r2SCAN molecular dynamics run on α-quartz SiO2(0001) with 9.7 geminal silanols per nm², one impact of a neutral 25 eV Ar atom, incident along the normal, aimed at a point 0.1 Å from the highest Si atom, on a line that passes 1.36 Å from O at the top and 1.42 Å from O 0.2 Å below the top, slab at 0 K (remark: the total energy wasn't well conserved; one trajectory, not a mean) finished: largest kinetic energy acquired by a recoiling Si atom of the target = 3.53 eV, largest kinetic energy acquired by a recoiling O atom of the target = 4.49 eV, largest kinetic energy acquired by a recoiling H atom of the target = 0.50 eV